{"formula": "acid dissociation [Cr(C6H5O7)(H2O)3] ⇌ [Cr(C6H5O7)(OH)(H2O)2]⁻ + H⁺ in water", "case": "ligand, in any protonation state: citrate", "xc": "ωB97M-V/C-PCM//B3LYP-D4 with no outer waters and a literature proton hydration energy", "remark": "the same calculation in ωB97M-V/SMD missed its lab check", "acid ionization constant (pK_a) at 25 °C": 3.6}
{"formula": "o-hafnium dioxide", "sg": "Pca21, no. 29", "case": "Si_Hf-F_O associate, charge 0, spin 1/2, on the O site with 3 Hf at a mean 2.10 Å, about C1 symmetry, nucleus: O with 1 Si at 1.69 Å and 2 Hf at 2.17 to 2.34 Å, 1.69 Å from the atom with the most spin", "xc": "r²SCAN on HSE06 geometries", "remark": "this charge is never the stable one; the electron may be partly the host's own; in a test radical the isotropic part was over 25% off the all-electron value", "¹⁷O Fermi contact term [MHz]": -81.4, "anisotropic ¹⁷O hyperfine coupling constant b (A∥ = a + 2b) [MHz]": -11.0}
{"formula": "amorphous La2O3", "case": "reaction La-O + NH3 → La-NH2 + H-O of one molecule with one La-O bond, at one 2.46 Å bond picked as typical, with the attacked La bonded to 7 O, and the leaving O to 4 La at angles of 104°, 106° and 135° to the bond, at the transition state", "xc": "r²SCAN+rVV10", "remark": "a learned potential made the glass; other bonds change too; the attacked bond doesn't fully break", "net Bader charge of the lanthanum atom under attack [e]": 2.10, "AIM charge on the departing oxygen atom [e]": -1.36, "Bader charge of the nitrogen from the molecule [e]": -1.42, "Bader charge on the transferred H atom [e]": 0.51}
{"formula": "Cl-covered Ge(110)", "case": "neutral As atom on Ge's site, 1.36 nm² cell", "xc": "r²SCAN+rVV10", "remark": "includes the strain of a crowded layer", "average bond length between As in the outermost atomic layer and its host neighbors [Å]": 2.52, "average As–host bond length for As in the second atomic layer [Å]": 2.47, "mean length of the As atom's bonds to the host in the fourth atomic layer [Å]": 2.52, "mean distance from arsenic in the sixth atomic layer to its bonded host neighbours [Å]": 2.51, "average length of the As–host bonds at a top-layer site lacking its Cl [Å]": 2.44}